The (001) surface of TaV2Si6 (C222) (19.2 Å film) was studied in HSE06, where its electronic DOS in a window of about ±0.2 eV centered on the Fermi energy equals 0.356 states/eV per atom. Within BEEF-vdW, Na2Li2HfO4(001) (C2/m) (6.1 Å film) is found to have an E_vac − E_VBM of 4.5 eV. YGe(100) (Pnma) (7.9 Å film) was studied in PBEsol, where its work function Φ equals 2.5 eV. Within rVV10, a neutral O interstitial in Hf5SSe9 (P3m1) (45-atom cell) is found to have a theoretical largest gap near EF of 0.263 eV and a theoretical energy gap between occupied and unoccupied states of 0.263 eV. Within PBEsol, Ba2Zr3O8(110) (C2/m) (17.2 Å film) is found to have an E_vac − E_VBM of 5.1 eV. NiPtAl (Pnma) was studied in vdW-DF2 (remark: doubtful: it includes the strain energy of another functional's geometry), where its enthalpy of formation equals -0.7 eV atom⁻¹. Within v2-sregTM, Al substituting for Pt (11-fold site) in Pt2Si (P-62m) (5.56% Al) is found to have an electronic DOS in a window of about ±0.4 eV centered on the Fermi energy of 0.192 states/eV per atom. Cd2SnSe3S (Cm) was studied in MS2 (remark: doubtful: it includes the strain energy of another functional's geometry), where its ΔE_mix vs. I-42m Cd2SnSe4 and I-42m Cd2SnS4 equals 1.658 meV per atom.